We ran r2SCAN+rVV10 on GaMe3 adsorbed on fluorinated wurtzite ZnO(0001), with 5.6 bridging F per nm² (coverage 0.92 per nm², intact) (remark: the slab has an unscreened polarization field) and found that its surface preparation energy (distortion to the adsorption geometry) is 0.20 eV, its deformation energy of the adsorbate is 0.29 eV, its adsorbate-surface interaction energy relative to the deformed fragments is -1.83 eV and its non-local van der Waals contribution to the adsorption energy is -0.43 eV.
When SiMe3Cl adsorbed on GaN(0001), with three F for every four top Ga atoms (coverage 0.95 per nm², intact) is calculated with r2SCAN+rVV10 (remark: the slab has an unscreened polarization field; at best metastable, as a reacted form is lower in r2SCAN+rVV10; a bond of the surface opens), the surface preparation energy (distortion to the adsorption geometry) is 1.77 eV, the deformation energy of the adsorbate is 0.44 eV, the adsorbate-surface interaction energy relative to the deformed fragments is -3.60 eV and the non-local van der Waals contribution to the adsorption energy is -0.42 eV.
When EtOH adsorbed on a free monolayer of MoSe2 (not dissociated, surface concentration 0.66E14 cm-2) is calculated with r2SCAN+rVV10, the surface preparation energy (distortion to the adsorption geometry) is 0.00 eV, the deformation energy of the adsorbate is 0.00 eV, the adsorbate-surface interaction energy relative to the deformed fragments is -0.29 eV and the non-local van der Waals contribution to the adsorption energy is -0.19 eV.
We ran r2SCAN+rVV10 on pyridine adsorbed on α-cristobalite SiO2(101) with 4.9 OCH3 per nm² (not dissociated, surface concentration 0.61E14 cm-2) (remark: distant slab atoms move, so it may depend on the cell's size) and found that its surface preparation energy (distortion to the adsorption geometry) is 0.07 eV, its deformation energy of the adsorbate is 0.01 eV, its adsorbate-surface interaction energy relative to the deformed fragments is -0.54 eV and its non-local van der Waals contribution to the adsorption energy is -0.30 eV.